Computed values

Calculations on ordered Mg0.25Cd0.5Hg0.25Te [P3m1, trigonal] with HSE06 yield a ΔEf of -0.62 eV atom⁻¹.
Calculations on Cu1 Ir3 N1 [Pm-3m, cubic] with vdW-DF-C09 yield a ΔEf of 0.51 eV atom⁻¹.
With PBEsol, we obtain for C1 N3 Ti5 W3 [Imm2, orthorhombic] a ΔEf of -0.88 eV atom⁻¹.
With LDA, we obtain for Co3 Mn5 Nb3 Zn1 [P3m1, trigonal] (remark: doubtful: it includes the strain energy of another functional's geometry) a ΔEf of -0.20 eV atom⁻¹.
Calculations on Ga1 In2 Mg3 Sr3 [P-62m, hexagonal] with r2SCAN yield a ΔEf of -0.38 eV atom⁻¹.
With r²SCAN+D3(BJ), we obtain for Al2 Mg1 O6 Sn1 [P-3m1, trigonal] a ΔEf of -2.71 eV atom⁻¹.
Calculations on ordered Zn0.5Cd0.5S0.25Se0.75 [P-421m, tetragonal] with r2SCAN yield a ΔEf of -0.80 eV atom⁻¹.
With r2SCAN, we obtain for Cu3Au-type PdCu3 a ΔEf of -0.10 eV atom⁻¹.
With rVV10, we obtain for Mn5FeCo4 [P4/mmm] (remark: doubtful: it includes the strain energy of another functional's geometry) a ΔEf of 0.02 eV atom⁻¹.
With rVV10, we obtain for Co3CuIn4 [P3m1] a ΔEf of 0.38 eV atom⁻¹.
With SevenNet-l3i5 (machine-learned potential), we obtain for Mn3 P1 [I-4, tetragonal] a ΔEf of -0.43 eV atom⁻¹.
Calculations on As1 Li5 O5 [C2/m, monoclinic] with MACE-MPA-0 (machine-learned potential) yield a ΔEf of -1.91 eV atom⁻¹.
With rSCAN, we obtain for SnSiGe2 [Pmc21] (remark: doubtful: it includes the strain energy of another functional's geometry) a ΔEf of 0.07 eV atom⁻¹.
Experimentally, Ni1 Se2 (Pa-3) has a formation enthalpy of -115.5 kJ/mol (298.15 K, direct reaction calorimetry). With HSE06, we obtain for Ni1 Se2 [Pbca, orthorhombic] (remark: doubtful: it includes the strain energy of another functional's geometry) a ΔEf of -0.20 eV atom⁻¹.
Calculations on Ca1 Li4 P2 [Cmmm, orthorhombic] with RPA@r²SCAN yield a ΔEf of -0.65 eV atom⁻¹.
With rev-vdW-DF2, we obtain for Ir1 Sn1 Te4 [P2/m, monoclinic] a ΔEf of -0.15 eV atom⁻¹.
With rVV10, we obtain for Co2 Ga3 Mn1 [P4/mmm, tetragonal] (remark: doubtful: it includes the strain energy of another functional's geometry) a ΔEf of -0.16 eV atom⁻¹.
With HSE06, we obtain for Mn2 Na3 O6 Sb1 [C2/m, monoclinic] a ΔEf of -1.82 eV atom⁻¹.
With PBEsol, we obtain for Hf1 Pb1 Se3 [Amm2, orthorhombic] a ΔEf of -0.80 eV atom⁻¹.
Calculations on Hf2 Se6 Sn1 [P-31m, trigonal] with LDA (remark: doubtful: it includes the strain energy of another functional's geometry) yield a ΔEf of -0.93 eV atom⁻¹.
Calculations on As1 Cu3 S1 Se3 [Cm, monoclinic] with r2SCAN (remark: doubtful: it includes the strain energy of another functional's geometry) yield a ΔEf of -0.21 eV atom⁻¹.
With LDA, we obtain for C2 Ta1 Ti3 Tl2 [P3m1, trigonal] (remark: doubtful: it includes the strain energy of another functional's geometry) a ΔEf of -0.63 eV atom⁻¹.
Calculations on Ni4 Sb1 Sn1 [P4mm, tetragonal] with LDA yield a ΔEf of -0.22 eV atom⁻¹.
Calculations on Pt1 Se2 Te4 Ti2 [P-6m2, hexagonal] with rev-vdW-DF2 yield a ΔEf of -0.38 eV atom⁻¹.
With LDA, we obtain for C6H2Al2Cl2O4 [P-1] a ΔEf of -1.05 eV atom⁻¹.
Calculations on Ga1 Ni1 Sc1 [P-62m, hexagonal] with PBEsol yield a ΔEf of -0.70 eV atom⁻¹.
With vdW-DF-C09, we obtain for Ag1 Hf3 Sb2 Zr3 [P-62m, hexagonal] (remark: doubtful: it includes the strain energy of another functional's geometry) a ΔEf of -0.42 eV atom⁻¹.
With r2SCAN, we obtain for Hg4 Mg2 Pb1 Se7 [R3m, rhombohedral] a ΔEf of -0.60 eV atom⁻¹.
Calculations on ordered Cd0.5Hg0.5S0.5Se0.5 [I-4m2, tetragonal] with PBEsol yield a ΔEf of -0.38 eV atom⁻¹.
With LDA, we obtain for Co1 Nb1 Rh2 [P4/mmm, tetragonal] a ΔEf of -0.43 eV atom⁻¹.
Calculations on Bi1 Ni6 Ti1 [P4/mmm, tetragonal] with TPSS (remark: doubtful: it includes the strain energy of another functional's geometry) yield a ΔEf of -0.16 eV atom⁻¹.
Calculations on Au1 Cl1 Cs4 I2 [P-1, triclinic] with PET-MAD-S 1.6 (machine-learned potential) yield a ΔEf of -1.57 eV atom⁻¹.